Simulation summary

Cl1 I1 La2 O2 (space group P4mm)
functional: DFT-r2SCAN
net magnetic moment μ: 0.0 Bohr magnetons per atom

Ba2 In1 O5 Sc1 (space group Ima2)
functional: DFT (LDA)
net magnetic moment μ: 0.0 Bohr magnetons per atom

Na6 S4 Zn1 (space group P6₃mc)
functional: DFT-r2SCAN
net magnetic moment μ: 0.0 Bohr magnetons per atom

Br2 P1 Y2 (space group R3̄m)
functional: vdW-DF3-opt2
net magnetic moment μ: 0.0 Bohr magnetons per atom